First-principles data

With r2SCAN+rVV10, we obtain for the (011) surface of Sc3IrO7 [C2221] (remark: the crystal distorts in a learned potential) a depth of the conduction band minimum below the vacuum level in semilocal DFT of 5.53 eV and a semilocal IP of 5.96 eV.

With r2SCAN+rVV10, we obtain for a (10-10)-oriented Ga2AlGe3As3O18 surface [P321] a depth of the conduction band minimum below the vacuum level in semilocal DFT of 6.89 eV and a semilocal IP of 8.40 eV.

Calculations on the (010) surface of LaPaO4 [Pbcm] with r2SCAN (remark: a learned potential puts a cut that couldn't be used 0.27 J/m² lower; the crystal distorts in a learned potential) yield a depth of the conduction band minimum below the vacuum level in semilocal DFT of 1.98 eV and a semilocal IP of 5.27 eV.

Calculations on the (100) surface of Hg2SO3F4 [P21/c] with r2SCAN+rVV10 yield a depth of the conduction band minimum below the vacuum level in semilocal DFT of 6.44 eV and a semilocal IP of 8.32 eV.

Calculations on a (01-12)-oriented Na2Sr7O8 surface [R-3m] with r2SCAN+rVV10 (remark: from the mean of two faces 0.9 eV apart) yield a depth of the conduction band minimum below the vacuum level in semilocal DFT of -0.23 eV and a semilocal IP of 3.67 eV.

With r2SCAN+rVV10, we obtain for a (010)-oriented TlTaF8 surface [Fmm2] (remark: about 0.8 eV more on a face of like energy) a depth of the conduction band minimum below the vacuum level in semilocal DFT of 6.06 eV and a semilocal IP of 10.11 eV.

With r2SCAN+rVV10, we obtain for a (111)-oriented Hf3SiO8 surface [P-43m] (remark: from the mean of two faces 1.1 eV apart) a depth of the conduction band minimum below the vacuum level in semilocal DFT of 2.98 eV and a semilocal IP of 7.80 eV.

With r2SCAN+rVV10, we obtain for a (10-10)-oriented Hg3(BF4)2F4 surface [P63] a depth of the conduction band minimum below the vacuum level in semilocal DFT of 6.25 eV and a semilocal IP of 8.61 eV.